First-principles data

According to LDA, NiPt2Pd [Pmmm] (uniaxial [010] strain of -3.6%) has a DOS near EF (about ±0.2 eV) of 1.708 states/eV per atom, an average electron speed at the Fermi level of 2.808 10⁵ m/s and a largest atomic spin magnetic moment of 0.000 Bohr magnetons.